Simulation summary

formula & system & theory & remark & core-level N 1s binding energy (from the Fermi level, calibrated to one measured line) [eV] \\
\hline
clean NiSi(010) (Pnma setting, b the shortest axis) & N atom (in C3H10AlN; bonded to 3 C and Al) of reacted AlH3(NMe3) (split into C3H11AlN (on Ni and Si) and H (on Si)), adsorption density 0.89 nm⁻² & RPBE ΔSCF on r²SCAN+rVV10 geometries & its lab check passed, but had no case like this; the thin slab distorts; the surface is metastable, as it has a lower form; other products may be lower; the hole is probably overscreened in this small cell & 401.43 \\